First-principles data

PBEsol run on Ti2WZr2C5 in R3m, R3m order with 12% unlike pairs finished: ΔHf = -0.7 eV per atom
PBEsol run on B7P4Sb3 in R3m finished: ΔHf = 0.1 eV per atom
OFR2 run on SnZrSe2Te2 in C2/m (remark: doubtful: it includes the strain energy of another functional's geometry) finished: ΔHf = -0.7 eV per atom
TM run on AlB2-type CrB2 finished: ΔHf = -0.4 eV per atom [measured: formation enthalpy -130 kJ/mol, or -0.449 eV/atom (298 K)]
r2SCAN run on Cu4CaP2 in P4_2/mnm finished: ΔHf = -0.5 eV per atom
LDA run on YSiO in R-3m finished: ΔHf = -2.4 eV per atom
r2SCAN run on ordered In1.5Al1.5N2As in P3m1 (remark: doubtful) finished: ΔHf = -0.4 eV per atom
optB86b-vdW run on Ta4Ru5 in I4/mmm (remark: doubtful: it includes the strain energy of another functional's geometry) finished: ΔHf = -0.2 eV per atom